Calculated properties

## α-cristobalite SiO$_2$(101) with a single-silanol density of 4.9 nm⁻², band of the skeletal bend at CH bonded to two C and Hf (mixed with the bend of CH bonded to two C and Hf; skeletal bend at Hf bonded to 10 C, Cl and O; the higher in wavenumber of 2 such; 4 modes per cell) at the reacting site before the step O-Hf(C5H5)2Cl* + H2O → O-Hf(C5H5)2(OH)* + HCl (earlier: HfCp2Cl2 binds at O-H and loses Cl as HCl), A$_{cell}$ = 1.6 nm²
r²SCAN+rVV10 results
remark: not checked against measurements
out-of-plane IR intensity per cell: 2.7 km/mol

## Si(110) surface with all other sites capped by H, band of the Si-Cl stretch of Cl bonded to Si (one mode per cell) at the reacting site before the step Cl* + H* → HCl(g) (at two bonded surface atoms (Si-Cl and Ge-H)), A$_{cell}$ = 1.3 nm²
r²SCAN+rVV10 results
remark: not checked against measurements
out-of-plane IR intensity per cell: 15 km/mol

## NH$_2$/NH-terminated β-Si$_3$N$_4$(0001) (6.0 NH$_2$ nm⁻², 6.0 NH nm⁻²), band of the antisymmetric Si-C stretch of CH3 bonded to Si (mixed with the rock of CH3 bonded to Si; the lower in wavenumber of 2 such; one mode per cell) at the reacting site after the step N-H* + SiMe2(NMe2)2 → N-SiMe2(NMe2)* + HNMe2, A$_{cell}$ = 1.5 nm²
PBEsol results
remark: not checked against measurements; the product may have lower forms
out-of-plane IR intensity per cell: 0.0 km/mol